With PET-OMat-S (machine-learned potential), we obtain for Hf3ZrCN3 (space group Pm-3m) (ε_biax = +1.6% in the (110) plane) a strain energy of 9.055 meV per atom and an average in-plane normal stress (+ tensile, − compressive) of 7.388 GPa.
Calculations on zinc-blende BeS (space group F-43m) (+1.5% biaxial strain in the (001) plane) with r²SCAN yield a strain energy of 3.377 meV per atom and an average in-plane normal stress (+ tensile, − compressive) of 2.524 GPa.